## monoclinic Sm2C2Te [C2/c]
r²SCAN results
formation energy: -0.93 eV/atom

## triclinic Ag8Hg3Ge4WTe8S8 [P1]
r²SCAN+rVV10 results
formation energy: -0.11 eV/atom

## orthorhombic PdTe4 [Pmna]
r²SCAN results
formation energy: -0.13 eV/atom

## naquite (iron monosilicide), no spin
r²SCAN results
formation energy: -0.27 eV/atom
observed: FeSi (P213): formation enthalpy -0.412 eV/atom (298 K)

## monoclinic HgGa4As4Se [Cm]
HSE06+D3 results
formation energy: -0.39 eV/atom

## Rh4Ga3Si [R3]
r²SCAN results
formation energy: -0.70 eV/atom

## orthorhombic SrAgGe2 [Cmcm]
r²SCAN results
formation energy: -0.38 eV/atom

## YAsTe3 [P21/m]
r²SCAN+rVV10 results
formation energy: -0.79 eV/atom

## Ni2TiSi [Fm-3m]
r²SCAN results
formation energy: -0.64 eV/atom

## tetragonal CuGaSnSe4 [I-4]
HSE06 results
formation energy: -0.53 eV/atom

## ZrCuGa [P63/mmc]
r²SCAN results
formation energy: -0.49 eV/atom

## cubic Y4Ge3 [I-43d]
r²SCAN results
formation energy: -1.01 eV/atom

## orthorhombic Mg2SnGeN4 [Pmn21]
HSE06 results
formation energy: -0.48 eV/atom

## orthorhombic Gd2WO6 [P212121]
r²SCAN+rVV10 results
formation energy: -3.29 eV/atom
observed: Gd2WO6 (C2/c): formation enthalpy -2824 kJ/mol

## Na2MnAs2 [Ibam]
r²SCAN results
formation energy: -0.46 eV/atom

## Rb2NpF6 [Cmcm]
r²SCAN results
formation energy: -3.63 eV/atom

## rhombohedral antimony triazide [R-3]
r²SCAN+rVV10 results
formation energy: 0.56 eV/atom

## orthorhombic NaZn2F5 [Cmcm]
r²SCAN+rVV10 results
formation energy: -2.69 eV/atom

## monoclinic HgXe7I8F56 [C2/m]
r²SCAN+rVV10 results
formation energy: -1.46 eV/atom

## monoclinic NiPt2Te2 [C2/c]
r²SCAN+rVV10 results
formation energy: -0.17 eV/atom

## rhombohedral KAg [R-3m]
r²SCAN+rVV10 results
formation energy: 0.10 eV/atom

## monoclinic Li16Fe8GaB7O32 [C2]
HSE06 results
formation energy: -2.14 eV/atom

## TiNbN2 [P4/mmm]
r²SCAN+rVV10 results
formation energy: -1.60 eV/atom

## hexagonal scandium monotelluride [P63/mmc]
PBEsol results
formation energy: -1.22 eV/atom